First-principles data

An inhibitor layer of trichloro(propyl)silane (bound by Si(nPr)Cl3 → SiC3H7Cl2* + Cl*) on clean (111) surface of copper (lateral cell area 1.48 nm², 0.7 molecules per square nanometre) was studied in r2SCAN+rVV10, where its mean Si-Cu bond length to the surface equals 2.50 Å, its mean Cl-Cu bond length to the surface equals 2.67 Å, its average Bader charge on each molecule's largest adsorbed fragment equals -0.13 e and its μ_cell(inhibited) − μ_cell(uninhibited), positive for the positive end outward equals 0.19 e Å.